ordered CdTe0.5Se0.5 (space group P-4m2) | HSE | calculated E_g^dir 1.36 eV | calculated SOC-corrected band gap 1.11 eV